Calculated properties

1. AlB2-type ZrB2 [P6/mmm], Sb substituting for Zr, 1 in 8: r2SCAN lattice parameter a 3.159 Å, length of lattice vector c 3.645 Å, average nearest-neighbor distance at the 12-coordinate dopant site 2.632 Å, lattice volume change on a per-atom basis 2.092 %
2. Nb5IrRh4 [P4/mmm], (101) surface, 8.4 Å film: PBEsol (remark: doubtful) density of states within about 0.2 eV of the Fermi energy 0.977 states/eV per atom